Computed values

compound; system; method; remark; result
pristine TiN (100) facet; "C atom (bonded to O and Mo; one of 5 alike) of intact adsorbed Mo(CO)6, adsorbate coverage of 0.86 per nm²"; r2SCAN ΔSCF on r2SCAN+rVV10 geometries; "not checked against measurements; a charge-transfer final state, so the main line may lie higher"; "C 1s core-level shift (work function of the adsorbate-free surface added) with respect to C bound to O and Mo in gaseous molybdenum hexacarbonyl -4.13 eV; final-state (screening) part of the C 1s shift (relative to C bonded to O and Mo in gaseous hexacarbonylmolybdenum, after adding the adsorbate-free surface's work function) -2.97 eV"
surface-hydroxylated (0001) α-Al2O3 (areal density of bridging OH = 15.3 nm⁻²); "C atom (bonded to 3 H and C; one of 3 alike) of intact adsorbed InEt3, adsorbate coverage of 0.73 per nm²"; r2SCAN ΔSCF on r2SCAN+rVV10 geometries; not checked against measurements; "core-level C 1s binding-energy shift (relative to C bonded to 3 H and C in gaseous InEt3) -1.35 eV; initial-state part of the C 1s shift (relative to C bonded to 3 H and C in gaseous InEt3) -0.50 eV; final-state (screening) part of the C 1s shift (relative to C bonded to 3 H and C in gaseous InEt3) -0.85 eV"
low-cristobalite SiO2 (101) facet terminated by single silanols at 4.9/nm²; "C atom (in C9H17HfN2O3; bonded to 3 H and N; one of 4 alike) of the adsorbed product of the step O-Hf(C5H5)(NMe2)2* + O3 → O-Hf(NMe2)2(C5H5O3)* (earlier: HfCp(NMe2)3 binds at O-H and loses NMe2 as HNMe2), adsorbate coverage of 0.61 per nm²"; r2SCAN ΔSCF on r2SCAN+rVV10 geometries; "not checked against measurements; the product may have lower forms"; "ΔBE(C 1s) vs. C bonded to 3 H and 1 N in HfCp(NMe2)3(g) 0.31 eV; initial-state term of the carbon 1s core-level shift (CLS), taking carbon bonded to 3 H and N in an isolated (C₅H₅)Hf[N(CH₃)₂]₃ molecule as zero 0.89 eV; C 1s binding energy shift due to final-state effects (reference: C attached to 3 H and one N in an isolated CpHf(NMe2)3 molecule) -0.58 eV"
Rh(111) (clean surface); "C atom (in C2H5S; bonded to 2 H, C and S) of reacted EtSH (split into C2H5S (on Rh) and H (on Rh)), adsorbate coverage of 1.01 per nm²"; r2SCAN ΔSCF on r2SCAN+rVV10 geometries; "not checked against measurements; other products may be lower"; "core-level C 1s binding-energy shift (relative to C bonded to 2 H, C and S in gaseous EtSH, after adding the adsorbate-free surface's work function) -1.50 eV; initial-state part of the C 1s shift (relative to C bonded to 2 H, C and S in gaseous EtSH, after adding the adsorbate-free surface's work function) 1.37 eV; final-state (screening) part of the C 1s shift (relative to C bonded to 2 H, C and S in gaseous EtSH, after adding the adsorbate-free surface's work function) -2.87 eV"
Ru(0001)-p(2×2)-O (θ = 1/4, hcp sites); C atom (bonded to 3 H and C) of intact adsorbed EtI, adsorbate coverage of 0.99 per nm²; r2SCAN ΔSCF on r2SCAN+rVV10 geometries; not checked against measurements; "core-level C 1s binding-energy shift (relative to C bonded to 3 H and C in gaseous EtI, after adding the adsorbate-free surface's work function) -1.09 eV; initial-state part of the C 1s shift (relative to C bonded to 3 H and C in gaseous EtI, after adding the adsorbate-free surface's work function) 0.83 eV; final-state (screening) part of the C 1s shift (relative to C bonded to 3 H and C in gaseous EtI, after adding the adsorbate-free surface's work function) -1.92 eV"
bare Cu(111); C atom (bonded to H, O and C) of intact adsorbed benzaldehyde, coverage 1.14 per nm²; r2SCAN ΔSCF on r2SCAN+rVV10 geometries; not checked against measurements; "core-level C 1s binding-energy shift (relative to C bonded to H, O and C in gaseous benzaldehyde, after adding the adsorbate-free surface's work function) -2.99 eV; initial-state part of the C 1s shift (relative to C bonded to H, O and C in gaseous benzaldehyde, after adding the adsorbate-free surface's work function) 0.98 eV; final-state (screening) part of the C 1s shift (relative to C bonded to H, O and C in gaseous benzaldehyde, after adding the adsorbate-free surface's work function) -3.97 eV"
HfO2(-111) (monoclinic, clean surface); C atom (bonded to O and 2 C) of intact adsorbed acetylacetone (enol), adsorbate coverage of 0.76 per nm²; HSE06 ΔSCF on r2SCAN+rVV10 geometries; "not checked against measurements; at best metastable, as a reacted form is lower"; C 1s core-level shift relative to C bonded to O and 2 C in gas-phase Hacac (heavy-atom neighbors at 1.31, 1.38 and 1.49 Å) -0.98 eV
(-111)-oriented monoclinic ZrO2 after surface hydroxylation (4.5 × 10¹⁴ OH/cm² in bridging sites); C atom (bonded to 2 H, C and S) of intact adsorbed EtSH, adsorbate coverage of 0.75 per nm²; HSE06 ΔSCF on r2SCAN+rVV10 geometries; "not checked against measurements; at best metastable, as a reacted form is lower"; core-level C 1s binding-energy shift (relative to C bonded to 2 H, C and S in gaseous EtSH) -1.08 eV